- fluorinated α-Al₂O₃(0001) with 15.3×10¹⁴ F/cm², reaction Al(CH3)2* + F* → Al vacancy + AlF(CH3)2(g) at a top Al atom (originally bonded to 3 O and 3 F), in-plane supercell area: 1.37 nm2: HSE06-D3(BJ)//r²SCAN+rVV10 (remark: not checked against measurements) etch product desorption energy 2.29 eV
- α-AlF3(01-12) with one added AlF3 unit, reaction AlBr* + 2 F* → AlF2Br(g) at the added Al atom (originally bonded to 5 F), 1.92 nm² cell: ωB97M-V//r²SCAN+rVV10 (remark: not checked against measurements) etch product desorption energy 3.21 eV
- fluorinated w-ZnO(101̄0) (11.9 F/nm²), reaction Zn(NH2)2* → Zn vacancy + Zn(NH2)2(g) at a top Zn atom (originally bonded to 4 F and 1 O), in-plane supercell area: 1.34 nm2: r²SCAN+rVV10 (remark: not checked against measurements; the surface is metastable, as it has a lower form) etch product desorption energy 3.47 eV
- (100) surface of β-ZrF₄, reaction ZrH2* + 2 F* → Zr vacancy + ZrH2F2(g) at a top Zr atom (originally bonded to 6 F), in-plane supercell area: 1.54 nm2: RPBE//r²SCAN+rVV10 (remark: not checked against measurements) etch product desorption energy 1.10 eV
- am-HfO₂ with 6.7 F per nm² of surface, reaction HfBr* + 3 F* → Hf vacancy + HfF3Br(g) at a top Hf atom (originally bonded to 5 F and 1 O), in-plane supercell area: 1.19 nm2: ωB97M-V//r²SCAN+rVV10 (remark: not checked against measurements; one patch of a glass that a learned potential made; the surface is metastable, as it has a lower form) etch product desorption energy 4.56 eV
- (100) HfF₄ with one additional HfF₄ unit, reaction HfH* + 3 F* → HfHF3(g) at the added Hf atom (originally bonded to 6 F), in-plane supercell area: 1.52 nm2: HSE06-D3(BJ)//r²SCAN+rVV10 (remark: not checked against measurements) etch product desorption energy 1.77 eV
- NiCl2(10-14), reaction Ni(PEt3)* + 2 Cl* → Ni vacancy + NiCl2(PEt3)(g) at a top Ni atom (originally bonded to 5 Cl), 1.44 nm² cell: r²SCAN+rVV10 (remark: not checked against measurements; a structure isn't fully relaxed; another spin state is close in energy) etch product desorption energy 3.43 eV
- glassy GaF₃, reaction Ga(hfac)2* + F* → Ga vacancy + GaF(hfac)2(g) at a top Ga atom (originally bonded to 5 F), in-plane supercell area: 1.39 nm2: ωB97M-V//r²SCAN+rVV10 (remark: not checked against measurements; crowded by its periodic images; one site of one small amorphous model) etch product desorption energy 2.71 eV